Simulation summary

crystal; symmetry; case; theory; surface energy per unit area [J m-2]
AlCu3La2; P6_3/mmc, #194; (10-10) surface plane, 4.8 Å thick film; r²SCAN; 1.0